Simulation summary

rhombohedral intermetallic TaNbWCo9 in R3m by GGA-PBEsol => calculated density 12.02 g/cc, mean nearest-neighbour distance 2.451 Å, cell parameter a 5.067 Å, c lattice constant 18.42 Å, average distance from Ta to its 12 nearest neighbors 2.547 Å, average distance from Nb to its 12 nearest neighbors 2.543 Å